DFT results

formula & case & method & remark & ETS − EIS, with the adsorbed reactant as initial state [eV] \\
\hline
the reaction Ru(Me-amd)2(CO)2* → Ru(CH3NC(CH3)NCH2)(Me-amd)(CO)2* + H* on Ru(0001) precovered with 10.1 H per nm² & 1.59 nm² cell, Me-amd: N,N'-dimethylacetamidinate & rev-vdW-DF2 & this method missed its lab check on clean surfaces' barriers; the search may have missed a lower arrangement of the layer & 0.83 \\
dissociation of adsorbed MoCl into adsorbed Mo and Cl on Mo(110) & - & rev-vdW-DF2 & this method missed its lab check & 0.09 \\
RhCl* → Rh* + Cl* on O-precovered Rh(211) (7.5 O/nm²) & slab cell with a surface area of 1.07 nm² & r²SCAN+rVV10//rev-vdW-DF2 & the same calculation in rev-vdW-DF2 missed its lab check on clean surfaces' barriers; the layer rearranges into a higher form than its reference, and a lower one may exist; the barrier may be far too high, as the path may not begin at the reactant's lowest pose; the surface itself rearranges; the slab's lower magnetic state isn't used & 0.77 \\
bond scission of adsorbed IrO₂ that gives IrO* and O* on iridium (111) & - & optB88-vdW//rev-vdW-DF2 & the same calculation in rev-vdW-DF2 missed its lab check & 0.65 \\
CH₂NH₂* → CH₂* + NH₂* on Si-terminated tetragonal MoSi₂(112) & - & optB88-vdW//rev-vdW-DF2 & the same calculation in rev-vdW-DF2 missed its lab check & 1.00 \\
elementary step CH₃CHNHCH₃* → CH₃CNHCH₃* + H* on the Ni-terminated (100) surface of δ-Ni₂Si (axes b < a < c) & - & RPBE//rev-vdW-DF2 & - & 0.73 \\